Simulation summary

O interstitial in low-density amorphous InGaZnO4 (5.24 g/cm³), at a site where it rests at charge 0 as a peroxide ion, with O bonded to Ga at 1.93 Å, Zn at 2.25 Å, In at 2.48 Å, and O bonded to Zn at 2.11 Å, In at 2.15 Å, Zn at 2.38 Å / HSE06 (remark: a learned potential made the glass; not checked against measurements, and a related check on crystals missed; a single hole may be bound too weakly; one site in one model; includes a lasting rearrangement of the glass; a lower form of another sort isn't counted) / transition level below conduction band (-1/-2): 1.74 eV / transition level above valence band (-1/-2): 0.92 eV
O_i defect in amorphous In-Ga oxide, cation ratio In:Ga = 3:1, site whose relaxed q = 0 state is a peroxy group, bonds in Å: first O to Ga 2.07, In 2.25 and In 2.61, second O to In 2.05 and 2.19 / r2SCAN (remark: a learned potential made the glass; not checked against measurements, and a related check on crystals missed; the RPA puts such levels lower in energy; one site in one model; includes a lasting rearrangement of the glass) / transition level below conduction band (0/-2): 0.52 eV
nitrogen incorporated in place of oxygen in an amorphous Ga-Zn-O network (Ga-to-Zn ratio of 5 to 1), O site, first coordination shell in the undefected structure: 3 Ga at 1.84, 1.86, 2.01 Å / HISS (remark: a learned potential made the glass; not checked against measurements, and a related check on crystals missed; one site in one model; may include the glass's own relaxation; includes a lasting rearrangement of the glass) / transition level below conduction band (+1/-1): 2.01 eV / transition level above valence band (+1/-1): 2.54 eV
alpha-arsenic telluride, substitutional H impurity at the Te site, Wyckoff position 4i, 3-fold coordinated by As, average bond length 2.80 Å / HSE06 (remark: a lower state may be missing; spin-orbit coupling matters here, and is left out; a charge may not be stable; this method missed its lab check) / transition level below conduction band (+1/-1): 0.08 eV
H_i defect in amorphous In-Mg oxide, cation ratio In:Mg = 5:1, number of atoms: 145, sample index: 3 / r2SCAN (remark: a learned potential made the glass; not checked against measurements; the RPA puts such levels lower in energy) / transition level below conduction band (+1/-1, between each charge's most stable site, counting only the hydride at -1): -1.46 eV
chlorine incorporated in place of oxygen in an amorphous Ga-Zn-O network (Ga-to-Zn ratio of 1 to 2), O site originally coordinated by two Ga at 1.86 and 1.88 Å and one Zn at 1.96 Å / HSE06 (remark: a learned potential made the glass; not checked against measurements; one site in one model; includes a lasting rearrangement of the glass) / transition level below conduction band (+1/-1): -0.39 eV
interstitial O in a non-crystalline In-Ga-Zn mixed oxide (In:Ga:Zn = 3:2:1 by moles of metal), where it rests as peroxide at charge 0, bond lengths O–In 2.28, 2.43, 2.49 Å on one oxygen end and O–In 2.14, 2.20, 2.43 Å on the other / r2SCAN (remark: a learned potential made the glass; not checked against measurements, and a related check on crystals missed; the RPA puts such levels lower in energy; one site in one model) / transition level below conduction band (0/-2): 1.05 eV
interstitial H in amorphous In2O3 (in cells of 150 atoms), sample average / DD-PBE0 (remark: a learned potential made the glass; not checked against measurements; some of its traps are shallow in r2SCAN, and may ionise in a larger cell) / transition level below conduction band (+1/-1, between each charge's most stable site): -0.93 eV
V_O in amorphous Sn-Zn-O (Sn:Zn = 1:2 at. ratio), per-site values, averaged / r2SCAN (remark: a learned potential made the glass; not checked against measurements; the RPA puts such levels lower in energy; some of its traps are shallow in r2SCAN, and may ionise in a larger cell) / transition level below conduction band (+2/0): -0.18 eV / transition level below conduction band (+2/0, after any downhill hop at each charge): -0.28 eV / transition level below conduction band (+2/0, with both charges kept at one site): -0.04 eV